- CaYZn$_{4}$(011) surface (Immm): r²SCAN (remark: perhaps lowered by a distortion) surface energy 0.9 J/m2
- V$_{8}$C$_{7}$ (Fm-3m): r²SCAN volume 9 Å³/atom
- Zn$_{2}$SiSe$_{4}$ (I-4): DD-r2SCANH with spin-orbit coupling theoretical band gap 3.1 eV
- CaV$_{2}$O$_{5}$ (Pmmn), temperature: 300: Boltzmann equation in PET-MAD, on a structure that the potential relaxed and DFT didn't share of the lattice thermal conductivity that is tunnelling between modes at 300 K by the Boltzmann equation in a learned potential 6.53 %, share of the heat-carrying phonons' scattering that is by four-phonon collisions at 300 K by the Boltzmann equation in a learned potential 6.9 %, free path beyond which half of the heat is carried at 300 K by the Boltzmann equation in a learned potential 13.2 nm, lattice thermal conductivity along a at 300 K by the Boltzmann equation in a learned potential 4.78 W/(m K), lattice thermal conductivity along b at 300 K by the Boltzmann equation in a learned potential 6.85 W/(m K), lattice thermal conductivity along c at 300 K by the Boltzmann equation in a learned potential 3.77 W/(m K)
- Sr2MgTeO6 (I4/m), (101) surface: r²SCAN (remark: may be polar) surface energy 2.1 J/m2
- As$_{2}$Te$_{2}$Se (C2/m): HSE06 theoretical band gap 1.0 eV; vs measured: As2Te2Se (amorphous): optical gap 0.83 eV (298 K, glass; edge at 15% transmission, 0.178 cm thick (absorption about 8 cm-1), optical transmission)
- ScZr$_{2}$ (Immm): r²SCAN volume 24 Å³/atom
- LiRu7Rh4 (P-6m2): r²SCAN shear modulus 123 GPa, Young's modulus 316 GPa